Calculations on Ba(PF6)Cl in R3m with r2SCAN meta-GGA yield an electrons per atom (filled shells, F 2p) of 5.6 and a band centre from the valence band top (filled shells, F 2p) of -4.32 eV.